Simulation summary

With LAK on r2SCAN geometries, we obtain for an O atom (bonded to 2 In and 1 Ga at 1.85 to 2.12 Å) in low-density amorphous InGaZnO4 (4.75 g/cm³) (defect-free, quenched sample 8) (remark: such values missed their lab check; a learned potential made the glass) a ¹⁷O C_Q of 4.81 MHz.